Simulation summary

| Formula | Symmetry | Method | Remark | one-third of the trace of the high-frequency dielectric tensor | n∞ (orientational average) |
|---|---|---|---|---|---|
| Cd3S2Se | R3m | PBEsol | doubtful | 6.880 | 2.623 |